Simulation summary

formula & space group & case & experiment & functional & remark & result \\
\hline
CrAu2 & I4/mmm & +1.2% uniaxial strain along [001] & - & LDA (VWN) & - & net spin moment 0.00 Bohr magnetons per atom \\
ScBiO3 & Cc & -0.75% uniaxial strain along [001] & - & GGA-PBEsol & - & length of lattice vector a 9.852 Å; lattice parameter b 5.795 Å; lattice constant c 9.945 Å; density ρ 7.444 g/cc; nearest-neighbor distance averaged over all atoms 2.104 Å; minimum distance from Bi to its nearest neighbors 2.189 Å \\
intermetallic Ti$_{6}$NiIn & Pm-3 & P = 1.5 GPa & - & r²SCAN & - & average volume per atom 16.2 Å3/atom \\
CaVAsO$_{6}$ & P312 & - & - & MGGAC & - & calculated E$_{gap}$ 2.17 eV \\
chalcopyrite ZnGeP$_{2}$ & I-42d & -1.5% biaxial strain parallel to (110) & unstrained ZnGeP2 (chalcopyrite, I-42d): hole mass 0.5 m_e & GGA-PBEsol & - & hole effective mass m$_{h}$* harmonically averaged over directions 0.202 m_0; energy difference ΔE with respect to the unstrained lattice 5.212 meV atom⁻¹; average in-plane normal stress (+ tensile, − compressive) -2.793 GPa \\
tantalum selenide Ta$_{2}$Se$_{3}$ & P2$_{1}$/m & - & - & HSE06 & - & average volume per atom 20.0 Å3/atom \\
cesium indium phosphide Cs$_{3}$In$_{3}$P$_{2}$ & R-3m & lattice parameters set to Cs$_{3}$Ag$_{3}$P$_{2}$ values & - & HSE06 & - & density of states within about 0.2 eV of the Fermi energy 0.707 states/eV per atom \\
Hf3SSe3Te2 & Cm & +1.6% biaxial strain in the (100) plane, other dimensions held & - & r2SCAN+D3(BJ) & - & nearest-neighbor distance averaged over all atoms 2.669 Å; minimum distance from S to its nearest neighbors 2.524 Å; longest S bond length in the first coordination shell 2.543 Å \\
CrSb$_{2}$Se$_{6}$ & R3 & - & - & r2SCAN+rVV10 & - & density ρ 5.514 g/cc; nearest-neighbor distance averaged over all atoms 2.577 Å; length of lattice vector a 6.491 Å; lattice constant c 19.05 Å; mean distance between the antimony site and the 4 closest atoms 2.724 Å \\
C$_{8}$H$_{6}$ClN & P-1 & - & - & HSE06+D3 & doubtful & conduction-band effective mass 3.18 m_0 \\
Cd$_{6}$SSe$_{4}$Te & P3m1 & - & - & Stillinger-Weber (force field) & - & average volume per atom 28.1 Å3/atom \\
CsKGe2P2 & P3m1 & - & - & GGA-PBEsol & - & calculated E$_{gap}$ 0.39 eV \\
La3CuZrS7 & P63 & +1.2% biaxial strain in the (10-10) plane & - & HISS & - & conduction-band effective mass 0.67 m_0 \\
Tl2CdGeS4 & I-42m & - & - & HSEsol & - & calculated E$_{gap}$ 1.48 eV \\
intermetallic TaNbWMo & P4$_{2}$22 & - & - & GGA-PBEsol & - & average volume per atom 16.4 Å3/atom \\
Cd$_{6}$MgZnS$_{6}$Se$_{2}$ & Fmm2 & - & - & AK13 & - & conduction-band effective mass 0.29 m_0 \\